First-principles data

Formula & Symmetry & experimental value & Theory & Peak center of the strongest Raman line [cm^-1] & Percentage share of the strongest Raman line in the spectrum's area & Scattering efficiency of the strongest Raman line [×10⁻⁹ per cm per sr] & Total Raman scattering efficiency S [×10⁻⁹ per cm per sr] & Tr(ε∞)/3 \\
\hline
monoclinic WO3 & P21/c & electronic permittivity 5 (300 K) & r²SCAN & 797 & 37 & 4500 & 12000 & 5.32 \\